Calculated properties

crystal  space group  method  calculated electronic band gap [eV]  experimental value
CdMnS$_{2}$  P3m1, no. 156  DFT-r2SCAN  1.90  Mn0.5Cd0.5S (alloy): optical gap 2.24 eV (powder, direct-gap plot, (αhν)^2, diffuse reflectance Tauc plot)
CaMn2F6  C2/c  DFT-HSE06  5.81  -